Calculated properties

## LaLuNiCu (Amm2)
PBEsol results
remark: without LO-TO splitting
highest phonon wavenumber at q = 0 (without LO–TO splitting): 167 cm^-1

## Cr2CoAl3 (P4/mmm)
HISS results
remark: not the ground state; doubtful: it relaxed to a cell whose proportions differ from the given one's by over 8%
total magnetic moment per atom: 1.42 μ_B/atom

## Te3SeO12 (P2, #3)
r²SCAN results
formation energy per atom: -0.73 eV per atom

## MgAuCu2 (I-4m2)
mTASK results
D(E) averaged from about 0.2 eV below to about 0.2 eV above EF: 0.262 states/eV per atom
average Fermi velocity: 12.31 10⁵ m/s

## ScPdCuGe2 (I-4m2), -3.6% biaxial strain in the (001) plane
HISS results
theoretical bandgap: 0.00 eV

## CuNiLaCa (Amm2, #38)
HSE06 results
lowest zone-centre optic mode frequency (negative when imaginary): 79.95 cm^-1

## BaSe (R3m)
HSE06 results
theoretical minimum direct band gap: 3.273 eV
measured: BaSe (NaCl type, Fm-3m): smallest direct gap = 3.66 eV (single crystal, 2 K, direct gap at X point)

## Sc4YLa3S12 (Pm, #6)
DSH results
theoretical minimum direct band gap: 3.377 eV

## NiPtCu8 (P4/m), +1.6% biaxial strain in the (001) plane, other dimensions held
r²SCAN results
ΔE vs. the undeformed cell: 6.724 meV atom⁻¹
average in-plane stress (tensile positive): 5.481 GPa

## SrAuP (P-6m2)
WC results
D(E) averaged from about 0.2 eV below to about 0.2 eV above EF: 0.197 states/eV per atom

## Y3LaCa3O9 (R3, #146)
PBEsol results
lowest zone-centre optic mode frequency (negative when imaginary): 74.24 cm^-1
average electronic part of the relative permittivity: 4.012
direction-averaged n(0): 2.003
Δn (ne − no): -0.027

## Ba2TlInBr5Cl (P1), on the lattice of Sr2TlInBr5Cl
evGW@r2SCAN results
theoretical minimum direct band gap: 5.552 eV

## Al4Co (I4/mmm, #139)
PET-OMAD-S (machine-learned potential) results
remark: without LO-TO splitting
highest phonon wavenumber at q = 0 (without LO–TO splitting): 324 cm^-1

## TiAs2S6 (R3, #146)
r2SCANh+SOC results
theoretical minimum direct band gap: 2.217 eV

## Li2BaCaP2 (P-3m1)
optB88-vdW results
V/N: 22.2 Å³/atom

## Ni3Fe3Sb2As (P-6, #174)
HSE06 results
remark: not the ground state
D(E) averaged from about 0.2 eV below to about 0.2 eV above EF: 0.283 states/eV per atom
spin polarization near the Fermi level: 3.32 %
maximum spin magnetic moment on a single atom: 3.183 μB

## MoVZr2 (R-3m, #166)
PBEsol results
V/N: 18.0 Å³/atom

## ZnTi3 (Pm-3n, #223)
HSE06 results
longitudinal sound velocity vl (polycrystalline): 6.445 km/s
S-wave velocity of the polycrystalline material: 3.780 km/s
Debye temperature from elastic wave velocities: 494.1 K

## Sn2Ir2Zn (P-3m1, #164)
vdW-DF-cx results
V/N: 18.0 Å³/atom

## Ir2Zr2La (I4/mmm, #139), at 1 GPa
PBEsol results
D(E) averaged from about 0.2 eV below to about 0.2 eV above EF: 0.718 states/eV per atom

## Ti2C (P-3m1, #164)
optB88-vdW results
D(E) averaged from about 0.2 eV below to about 0.2 eV above EF: 0.787 states/eV per atom

## TiAg5 (P4/mmm)
WC results
D(E) averaged from about 0.2 eV below to about 0.2 eV above EF: 0.709 states/eV per atom

## MoSi5Ge6 (P3m1, #156)
r²SCAN results
ρ_calc: 4.322 g/cm3
average nearest-neighbor distance: 2.401 angstrom
lattice parameter a: 3.882 angstrom
unit cell dimension c: 19.79 angstrom
average of the 4 shortest interatomic distances from the Ge site: 2.411 angstrom

## As2SSe2 (R-3m)
rev-vdW-DF2 results
remark: without LO-TO splitting
highest phonon wavenumber at q = 0 (without LO–TO splitting): 257 cm^-1

## Y2SbSe (R-3m, #166)
PBEsol results
ρ_calc: 6.091 g/cm3
average nearest-neighbor distance: 2.931 angstrom
lattice parameter a: 4.183 angstrom
unit cell dimension c: 20.43 angstrom
average of the 6 shortest interatomic distances from the Y site: 2.956 angstrom

## zinc-blende AlP (F-43m)
r²SCAN results
V/N: 20.6 Å³/atom

## In2S2Te (Cc, #9)
PET-OMat-S (machine-learned potential) results
Debye temperature from elastic wave velocities: 143.8 K

## Rh9VTi2 (P-3m1, #164)
r²SCAN results
V/N: 13.8 Å³/atom

## Ga5InAs6 (P31m, #157), +3% uniaxial strain along [11-20]
PBEsol results
lowest zone-centre optic mode frequency (negative when imaginary): 49.67 cm^-1

## GaRhLa (C2/m, #12)
SevenNet-l3i5 (machine-learned potential) results
remark: doubtful: it relaxed to a cell whose proportions differ from the given one's by over 8%
V/N: 21.4 Å³/atom

## h-BN
HSE06 results
theoretical bandgap: 5.52 eV
measured: band gap = 5.96 eV (hexagonal, indirect)

## ordered LiCl0.5Br0.5 (P-4m2, #115), at 2 GPa
r2SCAN+D3(BJ) results
V/N: 20.6 Å³/atom